AuMn₃N (No. 115) | DFT-HSE06 (remark: doubtful: the average over energy may be far from the value at the Fermi level itself, and can even change the other way) | density of states within about 0.4 eV of the Fermi level 0.209 states/eV per atom
MoRu4Al3 (Pmmm) | DFT-PBEsol (remark: doubtful: it relaxed to a cell whose proportions differ from the given one's by over 8%) | density of states within about 0.4 eV of the Fermi level 0.429 states/eV per atom | energy relative to the I4/mmm order 0.946 meV/atom
Co6PtGe4 (P3m1) | DFT-r2SCAN | density of states within about 0.4 eV of the Fermi level 0.659 states/eV per atom | spin polarisation near the Fermi level -39.74 % | largest spin moment on one atom 1.917 μB
HfTiZr$_{2}$Ta$_{4}$Ge$_{4}$ (P4mm), +2% uniaxial strain along [100], other dimensions held | DFT-PBEsol | density of states within about 0.4 eV of the Fermi level 0.547 states/eV per atom | energy relative to the unstrained cell 4.274 meV/atom | uniaxial stress, positive in tension 3.979 GPa
CoIrSb2O8 (P-1) | DFT-PBEsol | density of states within about 0.4 eV of the Fermi level 0.498 states/eV per atom
Co$_{3}$Ag$_{4}$Cu$_{5}$ (P3m1) | rVV10 | density of states within about 0.4 eV of the Fermi level 0.595 states/eV per atom | spin polarisation near the Fermi level -47.33 % | largest spin moment on one atom 1.699 μB
Ba$_{3}$SrFe$_{2}$Se$_{9}$ (P3m1) | LDA+U (remark: not the ground state) | density of states within about 0.4 eV of the Fermi level 0.461 states/eV per atom | largest spin moment on one atom 3.484 μB
VMoP$_{2}$ (P6$_{3}$/mmc) | DFT-PBEsol | density of states within about 0.4 eV of the Fermi level 0.490 states/eV per atom
PdPtNi$_{2}$Si$_{4}$ (P1) | optB88-vdW | density of states within about 0.4 eV of the Fermi level 0.311 states/eV per atom
Sr$_{2}$Bi$_{2}$S$_{7}$ (Imma), at 8 GPa | DFT-r2SCAN (remark: doubtful) | density of states within about 0.4 eV of the Fermi level 0.265 states/eV per atom
Sc$_{8}$AlInBi$_{2}$N$_{4}$ (Imm2), +2% biaxial strain in the (001) plane | DFT-HSE06 | density of states within about 0.4 eV of the Fermi level 0.398 states/eV per atom
SrRh$_{6}$Sn$_{3}$As (P-6m2) | DFT-r2SCAN | density of states within about 0.4 eV of the Fermi level 0.424 states/eV per atom
SrCoNiP$_{2}$ (F222), I-4m2 order | DFT-r2SCAN | density of states within about 0.4 eV of the Fermi level 0.536 states/eV per atom | spin polarisation near the Fermi level 4.26 % | largest spin moment on one atom 1.124 μB
pyrochlore Lu2V2O7 (Fd-3m) | DFT-r2SCAN (remark: doubtful: the average over energy may be far from the value at the Fermi level itself, and can even change the other way) | density of states within about 0.4 eV of the Fermi level 0.226 states/eV per atom
W$_{2}$VS$_{4}$Se$_{2}$ (P3m1), spins alternating (0001) planes | rev-vdW-DF2 | density of states within about 0.4 eV of the Fermi level 0.220 states/eV per atom | largest spin moment on one atom 0.720 μB | energy relative to the ferromagnetic start -1.78 meV per V atom
Ca$_{3}$FeRuO$_{8}$ (R3m) | v2-sregTM | density of states within about 0.4 eV of the Fermi level 0.350 states/eV per atom | spin polarisation near the Fermi level 2.60 % | largest spin moment on one atom 2.955 μB